Calculated properties

| Compound | Case | Method | Remark | Result |
|---|---|---|---|---|
| substitutional Al on an Ga site with added H near the amorphous SiO2/amorphous InGaZnO4 interface | 0.3 Å into the a-InGaZnO4 from interface 1 | HSE06 | one site in one model | M_tot (spin) for charge state +1 0.00 μ_B |
| interstitial Hf near the monoclinic HfO2(001)/amorphous SiO2 interface | 1.1 Å inside a-SiO2 from interface 2, O coordination number 5 (q = +4) and 6 (q = -2) | HSE06 | one site in one model; the defect moves or rebonds away from this site | M_tot (spin) for charge state 0 0.00 μ_B; shortest interatomic distance from the Hf atom to a bonded neighbour, O, charge state 0 1.978 angstrom; net atomic charge on the Hf atom from IAO population analysis, charge state 0 1.61 e |
| vanadium substituent on the W sublattice of unsupported monolayer 2H-WS2 | - | HSE06 | such sites, shapes and spins missed their lab check | net magnetic moment from spin at q = -1 0.0 μ_B; nearest-neighbour V–S distance in charge state -1 2.34 angstrom; atomic charge of V by Bader partitioning, total charge -1 1.45 e |
| Si dangling bond (backed by two Si and one O) with P in place of the Si near the interface of Al2O3 on Si(001) | in the silicon, 0.6 Å away from interface 1 with Al2O3, top (001) face | HSE06 | one site in one model | M_tot (spin) for charge state -1 1 μ_B; shortest interatomic distance from the P atom to a bonded neighbour, Si, charge state -1 2.238 angstrom; net atomic charge on the P atom from IAO population analysis, charge state -1 -0.13 e; max. Hirshfeld spin per atom (P, q = -1) 0.58 μ_B |
| Ru_Pt in free-standing monolayer 1T-PtSe2 | - | HSE06 | the spin is unsure; such sites, shapes and spins missed their lab check | net magnetic moment from spin at q = +1 1 μ_B |
| near-interfacial V_O defect with one H atom added, a-Al2O3 on a-InGa3Zn2O8 | 0.8 Å into the a-InGa3Zn2O8 from interface 2 | HSE06 | one site in one model; the passivant doesn't stay bonded at the defect | M_tot (spin) for charge state +3 0.00 μ_B; shortest interatomic distance from the H atom to a bonded neighbour, O, charge state +3 0.979 angstrom; net atomic charge on the H atom from IAO population analysis, charge state +3 0.39 e |
| As dangling bond (backed by one Al, one Ga and one In) with added F near the interface of Al2O3 on As-terminated In0.5Ga0.5As(001) | interface 1 (Al2O3 on the upper As-terminated In0.5Ga0.5As(001) face), 1.1 Å into the In0.5Ga0.5As | HSE06 | one site in one model; the passivant doesn't stay bonded at the defect; the defect moves or rebonds away from this site | M_tot (spin) for charge state -2 0.00 μ_B; shortest interatomic distance from the F atom to a bonded neighbour, Al, charge state -2 1.697 angstrom; net atomic charge on the F atom from IAO population analysis, charge state -2 -0.58 e |
| an O vacancy near the interface of amorphous HfO2 on amorphous In3GaZn2O8 | 4.0 Å into the amorphous In3GaZn2O8 from interface 1, at a site bonded to 3 In + 1 Zn | HSE06 | one site in one model; the defect moves or rebonds away from this site | M_tot (spin) for charge state 0 0.00 μ_B; minimum In–In distance across the vacancy (q = 0) 2.82 angstrom |
| Nb on Mo's site beside an adatom of H in free-standing monolayer 2H-MoTe2 | - | HSE06 | the same atoms are lower as another defect; such sites, shapes and spins missed their lab check | net magnetic moment from spin at q = +1 1 μ_B; nearest-neighbour Nb–H distance in charge state +1 1.83 angstrom; atomic charge of Nb by Bader partitioning, total charge +1 1.19 e; nearest-neighbour H–Nb distance in charge state +1 1.83 angstrom; atomic charge of H by Bader partitioning, total charge +1 -0.24 e; net magnetic moment from spin at q = 0 0.0 μ_B |
| interstitial hydrogen near the interface between GeO2 and Ge(001) | on the a-GeO2 side, 1.7 Å from interface 1, bonds: 1 O at charge +1, 1 H at charge -1 | HSE06 | one site in one model | M_tot (spin) for charge state +1 0.00 μ_B; shortest interatomic distance from the H atom to a bonded neighbour, O, charge state +1 1.002 angstrom; net atomic charge on the H atom from IAO population analysis, charge state +1 0.40 e |
| Ti_S in free-standing monolayer 1T-SnS2 | - | HSE06 | the same atoms are lower as another defect; such sites, shapes and spins missed their lab check | net magnetic moment from spin at q = 0 2 μ_B; nearest-neighbour Ti–S distance in charge state 0 2.38 angstrom; atomic charge of Ti by Bader partitioning, total charge 0 1.55 e; net magnetic moment from spin at q = -1 1 μ_B; nearest-neighbour Ti–S distance in charge state -1 2.39 angstrom; elevation of the titanium atom above the sheet's outer plane of atoms with charge -1 0.16 angstrom |
| Sn on S's site in free-standing monolayer 2H-MoS2 | - | HSE06 | such sites, shapes and spins missed their lab check | net magnetic moment from spin at q = 0 2 μ_B; nearest-neighbour Sn–Mo distance in charge state 0 2.99 angstrom; atomic charge of Sn by Bader partitioning, total charge 0 0.58 e; net magnetic moment from spin at q = -1 1 μ_B; nearest-neighbour Sn–Mo distance in charge state -1 2.89 angstrom; atomic charge of Sn by Bader partitioning, total charge -1 0.45 e |
| In_Bi in free-standing monolayer BiOCl | - | HSE06 | such sites, shapes and spins missed their lab check | net magnetic moment from spin at q = -1 1 μ_B; nearest-neighbour In–O distance in charge state -1 2.32 angstrom; atomic charge of In by Bader partitioning, total charge -1 1.42 e; net magnetic moment from spin at q = -2 0.0 μ_B; nearest-neighbour In–O distance in charge state -2 2.84 angstrom; atomic charge of In by Bader partitioning, total charge -2 0.85 e |
| Se_Ge in free-standing puckered monolayer GeSe | - | HSE06 | the same atoms are lower as another defect; such sites, shapes and spins missed their lab check | net magnetic moment from spin at q = +2 0.0 μ_B; net magnetic moment from spin at q = +1 1 μ_B; net magnetic moment from spin at q = 0 0.0 μ_B; net magnetic moment from spin at q = -1 1 μ_B; net magnetic moment from spin at q = -2 0.0 μ_B |
| one Ar atom on free-standing graphene with a single C vacancy | in its physisorption well | HSE06-D3(BJ) on r2SCAN+rVV10 geometries | - | total spin magnetic moment 2 μ_B |
| near-interfacial V_O defect with one N atom added, a-Al2O3 on a-InGaZnO4 | 1.4 Å into the a-Al2O3 from interface 2 | HSE06 | one site in one model | M_tot (spin) for charge state -1 0.00 μ_B; shortest interatomic distance from the N atom to a bonded neighbour, Al, charge state -1 1.801 angstrom; net atomic charge on the N atom from IAO population analysis, charge state -1 -1.15 e |